Calculated properties

bare TiN(100) versus amorphous Si3N4 with 4.3 NH2 and 4.3 NH per nm², initial uptake of RuO4 after the inhibitor acetylacetone (enol) (100 Pa; a layer with a one-molecule gap in each cell wherever it stays), precursor at 10 Pa | transition-state theory on optB88-vdW//r²SCAN+rVV10 (no better than guessing on published processes) (remark: r2SCAN+rVV10 missed its lab check on sticking probabilities; first steps on ideal surfaces, not a film's selectivity; one patch of a glass that a learned potential made; the limits are for a further step that takes 1 s or no time; the slab has a lower form; this approach missed its lab check on selectivity; uptake on TiN(100) is rough) | lower limit of log10 of the uptake rate on TiN(100) over that on Si3N4 (250 °C) 1.1 | lower limit of log10 of the uptake rate on TiN(100) over that on Si3N4 (350 °C) 1.5 | upper limit of log10 of the uptake rate on TiN(100) over that on Si3N4 (250 °C) 2.4 | upper limit of log10 of the uptake rate on TiN(100) over that on Si3N4 (350 °C) 4.7